Relaxed structures from a DFT study of a neutral Sb atom on Si's site in clean Si(001)-2×1, with its top layer of Sb

They can include metastable forms and reference structures, such as a clean host or a free molecule. Learned potentials proposed many of the starting structures, and made any amorphous part.

A slab (H32Sb17Si207, net moment 1 μB), relaxed in r2SCAN+rVV10 with the first 64 atoms held:
256
Lattice="15.3748 0 0 0 15.3748 0 0 0 32.5" pbc="T T F"
H 1.133 1.922 6
H 2.711 1.922 6
H 4.977 1.922 6
H 6.554 1.922 6
H 8.82 1.922 6
H 10.398 1.922 6
H 12.664 1.922 6
H 14.242 1.922 6
H 1.133 5.766 6
H 2.711 5.766 6
H 4.977 5.766 6
H 6.554 5.766 6
H 8.82 5.766 6
H 10.398 5.766 6
H 12.664 5.766 6
H 14.242 5.766 6
H 1.133 9.609 6
H 2.711 9.609 6
H 4.977 9.609 6
H 6.554 9.609 6
H 8.82 9.609 6
H 10.398 9.609 6
H 12.664 9.609 6
H 14.242 9.609 6
H 1.133 13.453 6
H 2.711 13.453 6
H 4.977 13.453 6
H 6.554 13.453 6
H 8.82 13.453 6
H 10.398 13.453 6
H 12.664 13.453 6
H 14.242 13.453 6
Si 0 1.922 6.968
Si 3.844 1.922 6.968
Si 7.687 1.922 6.968
Si 11.531 1.922 6.968
Si 0 5.766 6.968
Si 3.844 5.766 6.968
Si 7.687 5.766 6.968
Si 11.531 5.766 6.968
Si 0 9.609 6.968
Si 3.844 9.609 6.968
Si 7.687 9.609 6.968
Si 11.531 9.609 6.968
Si 0 13.453 6.968
Si 3.844 13.453 6.968
Si 7.687 13.453 6.968
Si 11.531 13.453 6.968
Si 0 0 8.327
Si 3.844 0 8.327
Si 7.687 0 8.327
Si 11.531 0 8.327
Si 0 3.844 8.327
Si 3.844 3.844 8.327
Si 7.687 3.844 8.327
Si 11.531 3.844 8.327
Si 0 7.687 8.327
Si 3.844 7.687 8.327
Si 7.687 7.687 8.327
Si 11.531 7.687 8.327
Si 0 11.531 8.327
Si 3.844 11.531 8.327
Si 7.687 11.531 8.327
Si 11.531 11.531 8.327
Si 1.922 0 9.682
Si 5.766 0 9.687
Si 9.609 0 9.681
Si 13.452 0.001 9.686
Si 1.922 3.843 9.682
Si 5.766 3.844 9.687
Si 9.609 3.844 9.681
Si 13.453 3.844 9.687
Si 1.922 7.688 9.682
Si 5.766 7.687 9.687
Si 9.609 7.687 9.681
Si 13.453 7.688 9.687
Si 1.922 11.531 9.682
Si 5.766 11.531 9.687
Si 9.609 11.531 9.681
Si 13.452 11.531 9.686
Si 1.923 1.921 11.039
Si 5.767 1.922 11.048
Si 9.609 1.922 11.037
Si 13.453 1.922 11.048
Si 1.923 5.765 11.038
Si 5.766 5.765 11.048
Si 9.609 5.765 11.037
Si 13.452 5.765 11.047
Si 1.923 9.61 11.039
Si 5.767 9.609 11.048
Si 9.609 9.609 11.037
Si 13.453 9.609 11.048
Si 1.922 13.453 11.039
Si 5.766 13.453 11.047
Si 9.609 13.453 11.036
Si 13.45 13.453 11.044
Si 0.006 1.921 12.402
Si 3.84 1.921 12.402
Si 7.694 1.921 12.402
Si 11.524 1.921 12.402
Si 0.006 5.765 12.4
Si 3.839 5.765 12.402
Si 7.694 5.765 12.402
Si 11.524 5.765 12.401
Si 0.006 9.61 12.402
Si 3.84 9.61 12.402
Si 7.695 9.61 12.402
Si 11.525 9.609 12.402
Si 0.001 13.453 12.396
Si 3.84 13.453 12.402
Si 7.694 13.453 12.401
Si 11.523 13.453 12.401
Si 3.839 -0.001 13.762
Si 7.698 -0.001 13.761
Si 11.52 -0.001 13.761
Si 0.009 3.844 13.76
Si 3.837 3.843 13.761
Si 7.698 3.843 13.761
Si 11.521 3.844 13.761
Si 0.009 7.687 13.76
Si 3.837 7.688 13.761
Si 7.698 7.687 13.761
Si 11.521 7.687 13.761
Si 0.006 11.535 13.757
Si 3.839 11.531 13.761
Si 7.698 11.532 13.761
Si 11.52 11.532 13.761
Si 0.007 15.371 13.758
Si 5.771 -0.001 15.104
Si 9.609 -0.001 15.142
Si 13.45 -0.001 15.1
Si 1.923 3.843 15.137
Si 5.768 3.843 15.101
Si 9.609 3.843 15.141
Si 13.452 3.844 15.1
Si 1.923 7.688 15.137
Si 5.768 7.687 15.101
Si 9.609 7.687 15.141
Si 13.452 7.687 15.1
Si 1.92 11.538 15.131
Si 5.77 11.532 15.104
Si 9.609 11.532 15.142
Si 13.45 11.532 15.1
Si 1.921 15.368 15.132
Si 1.917 1.914 16.492
Si 5.769 1.921 16.453
Si 9.608 1.921 16.509
Si 13.449 1.922 16.451
Si 1.926 5.766 16.503
Si 5.768 5.765 16.452
Si 9.61 5.765 16.509
Si 13.452 5.765 16.452
Si 1.916 9.618 16.491
Si 5.769 9.609 16.453
Si 9.608 9.609 16.509
Si 13.449 9.609 16.45
Si 1.936 13.453 16.506
Si 5.775 13.453 16.458
Si 9.61 13.453 16.512
Si 13.454 13.453 16.452
Si 3.865 1.91 17.821
Si 7.661 1.922 17.846
Si 11.558 1.923 17.842
Si 15.345 1.916 17.829
Si 3.877 5.766 17.838
Si 7.659 5.764 17.842
Si 11.559 5.765 17.843
Si 15.348 5.765 17.833
Si 3.863 9.623 17.819
Si 7.66 9.608 17.846
Si 11.558 9.607 17.842
Si 15.345 9.613 17.829
Si 3.887 13.453 17.848
Si 11.562 13.453 17.842
Si 15.356 13.452 17.827
Si 7.664 13.453 17.852
Si 3.902 0.005 19.204
Si 7.655 0.004 19.212
Si 11.578 0.001 19.201
Si 3.872 3.827 19.177
Si 7.649 3.847 19.206
Si 11.568 3.845 19.206
Si 15.331 3.838 19.185
Si 3.87 7.706 19.174
Si 7.648 7.682 19.205
Si 11.567 7.684 19.207
Si 15.331 7.691 19.186
Si 3.902 11.527 19.203
Si 7.654 11.526 19.211
Si 11.578 11.528 19.2
Si 15.347 11.534 19.187
Si 15.348 15.37 19.186
Si 1.933 -0.001 20.465
Si 9.62 0.007 20.484
Si 1.916 3.837 20.46
Si 9.607 3.84 20.495
Si 1.916 7.694 20.459
Si 9.605 7.687 20.496
Si 1.933 11.532 20.465
Si 9.619 11.522 20.483
Si 5.744 3.81 20.61
Si 13.458 3.837 20.635
Si 5.742 7.723 20.606
Si 13.457 7.691 20.635
Si 13.47 11.538 20.627
Si 13.471 15.365 20.627
Si 5.781 0.014 20.662
Si 5.779 11.519 20.66
Si 1.938 1.92 21.79
Si 9.628 1.924 21.829
Si 1.877 5.766 21.772
Si 9.659 5.763 21.826
Si 1.937 9.611 21.79
Si 9.626 9.605 21.828
Si 1.935 13.453 21.792
Si 9.622 13.451 21.799
Si 5.567 5.769 21.877
Si 13.484 1.906 22.016
Si 13.456 5.764 22.021
Si 13.481 9.622 22.017
Si 5.774 13.453 22.037
Si 13.469 13.451 22.03
Si 5.799 1.936 22.07
Si 5.795 9.596 22.067
Si 3.659 5.765 23.238
Si 0.13 1.916 23.251
Si 3.743 1.925 23.258
Si 7.842 1.936 23.325
Si 11.471 1.9 23.251
Si 0.092 5.766 23.253
Si 11.461 5.762 23.29
Si 0.129 9.615 23.25
Si 3.741 9.605 23.258
Si 7.837 9.593 23.319
Si 11.467 9.626 23.252
Si 11.437 13.449 23.254
Si 0.127 13.452 23.254
Si 3.742 13.453 23.257
Si 7.809 13.452 23.251
Sb 7.682 5.754 23.486
Sb 0.458 -0.001 24.939
Sb 3.406 0.002 24.941
Sb 0.435 3.842 24.934
Sb 3.384 3.849 24.935
Sb 0.434 7.689 24.934
Sb 3.383 7.681 24.935
Sb 0.459 11.531 24.939
Sb 3.407 11.529 24.94
Sb 11.104 11.536 24.946
Sb 11.11 15.364 24.944
Sb 11.288 3.806 24.96
Sb 11.275 7.718 24.959
Sb 8.157 11.552 24.953
Sb 8.165 15.35 24.956
Sb 8.397 3.628 25.23
Sb 8.382 7.888 25.214
